Computed values

Crystal  Symmetry  Functional  Remark  Formation energy from the elements [eV/atom]
Au₂BiSe  R-3m, no. 166  DFT-PBEsol  -  0.0
HfCrPd6  P4/mmm  DFT-PBEsol  -  -0.5
A15 Ti₃Ir  -  DFT-HSE06  -  -0.6
TiSn2Te6  R-3  r2SCAN+D3(BJ)  -  -0.3
ZrCu₄Cd  F-43m, no. 216  DFT-PBEsol  -  -0.2
RbCuMgS₂  Cmme, no. 67  DFT-r2SCAN  -  -1.2
MgAg₂SnS₄  I-42m, no. 121  MS1  doubtful: it includes the strain energy of another functional's geometry  -0.6
Ba₄Bi₂O  I4mm, no. 107  DFT-r2SCAN  -  -1.7